| Compound | System | Method | Remark | Result |
|---|---|---|---|---|
| single HfSe2 sheet placed on a single polar sheet of CuBiP2Se6 | √3×√3 on 1×1 cells, rotated by 30°, the polar layer strained to fit, as the polar layer's dipole switches from away from HfSe2 to toward it | HSE06-D3(BJ) on r2SCAN+rVV10 geometries | not checked against measurements | shift of the electrostatic potential in the vacuum above relative to that in the vacuum below 0.577 V |
| monolayer H-MoTe2 on a monolayer of polar CuBiP2S6 | √3×√3 on 1×1 cells, rotated by 30°, the polar layer strained to fit, as the polar layer's dipole switches from away from H-MoTe2 to toward it | HSE06-D3(BJ) on r2SCAN+rVV10 geometries | not checked against measurements | shift of the electrostatic potential in the vacuum above relative to that in the vacuum below 0.632 V |
| van der Waals heterostructure of monolayer HfSe2 on polar monolayer Ga2Se3 (α-In2Se3 structure) | 1×1 on 1×1 cells, the polar layer strained to fit, as the polar layer's dipole switches from away from HfSe2 to toward it | optB86b-vdW | not checked against measurements; rough, as the gap is nearly or fully closed | shift of the electrostatic potential in the vacuum above relative to that in the vacuum below 1.953 V |
| van der Waals heterostructure of monolayer ZrS2 on polar monolayer In2Te3 (α-In2Se3 structure) | 2×2 on √3×√3 cells, rotated by 30°, the polar layer strained to fit, as the polar layer's dipole switches from away from ZrS2 to toward it | optB86b-vdW | not checked against measurements; rough, as the gap is nearly or fully closed | shift of the electrostatic potential in the vacuum above relative to that in the vacuum below 1.116 V; change in the average electrostatic potential at the ZrS2 atoms relative to that at the polar-layer atoms 0.276 V |
| van der Waals bilayer of monolayer GaSe-type AlTe on polar monolayer α-In2Se3-type In2S3 | 1×1 on 1×1 cells, the polar layer strained to fit, as the polar layer's dipole switches from away from GaSe-type AlTe to toward it | rev-vdW-DF2 | not checked against measurements; rough, as the gap is nearly or fully closed | shift of the electrostatic potential in the vacuum above relative to that in the vacuum below 2.064 V; change in the mean electrostatic potential at GaSe-type AlTe's atoms relative to the polar layer's 0.847 V |
| single PtSe2 sheet placed on a single polar sheet of CuBiP2Se6 | √3×√3 on 1×1 cells, rotated by 30°, the polar layer strained to fit, as the polar layer's dipole switches from away from PtSe2 to toward it | optB86b-vdW | not checked against measurements | shift of the electrostatic potential in the vacuum above relative to that in the vacuum below 0.523 V; change in the average electrostatic potential at the PtSe2 atoms relative to that at the polar-layer atoms 0.212 V |
| monolayer WSe2 on a polar monolayer of CuBiP2Se6 | 2×2 on 1×1 cells, the polar layer strained to fit, as the polar layer's dipole switches from away from WSe2 to toward it | optB86b-vdW | not checked against measurements | shift of the electrostatic potential in the vacuum above relative to that in the vacuum below 0.645 V; change in the average electrostatic potential at the WSe2 atoms relative to that at the polar-layer atoms 0.342 V |